Simulation summary

HSE06 predicts that a neutral vacancy on the O sublattice (site 2 of 3) in KCrC4H4O10 [C2/m] (40-atom simulation cell) has a calculated widest gap near the Fermi level of 3.138 eV, a calculated gap between filled and empty levels of 3.138 eV, a net spin moment of the cell of 6 μB and a largest spin moment on one atom of 2.656 μB.